Computed values

| compound | space group | theory | remark | density of states within about 0.4 eV of the Fermi level [states/eV per atom] |
|---|---|---|---|---|
| TaInF3 | #221 | r²SCAN | doubtful: a missing or small moment may come from starting with too little spin, or none | 1.076 |